Calculated properties

When TiMo3S2Se6 (P3m1) is calculated with DFT (LDA), the density of electronic states g(E) within roughly 0.4 eV on either side of the Fermi level is 0.169 states/eV per atom. We ran DFT (r2SCAN) on Sn8Ge7Si (P3m1) (+1.5% equibiaxial strain in (11-20)) and found that its density of electronic states g(E) within roughly 0.4 eV on either side of the Fermi level is 0.121 states/eV per atom, its E_strain is 4.194 meV per atom and its avg. in-plane stress (+ = tension) is 1.622 GPa. When Ba3Ag3Cd2InGe6 (F222) is calculated with DFT (LDA), the density of electronic states g(E) within roughly 0.4 eV on either side of the Fermi level is 0.270 states/eV per atom. We ran DFT-PBEsol on Zn2SnPbAs2Sb2 (Fmm2) and found that its density of electronic states g(E) within roughly 0.4 eV on either side of the Fermi level is 0.175 states/eV per atom and its energy per atom referenced to the C2 atomic arrangement is 0.475 meV per atom. We ran AM05 on LaCuSe3 (R-3c) and found that its density of electronic states g(E) within roughly 0.4 eV on either side of the Fermi level is 0.407 states/eV per atom. When AgNi8In3 (R3m) (P = 5 GPa) is calculated with r²SCAN-L, the density of electronic states g(E) within roughly 0.4 eV on either side of the Fermi level is 1.040 states/eV per atom. When Y4GeBiSe2 (Imma) (at 0.5 GPa) is calculated with DFT-PBEsol, the density of electronic states g(E) within roughly 0.4 eV on either side of the Fermi level is 0.288 states/eV per atom. We ran DFT (LDA) on Be12Ta (I4/mmm) and found that its density of electronic states g(E) within roughly 0.4 eV on either side of the Fermi level is 0.192 states/eV per atom.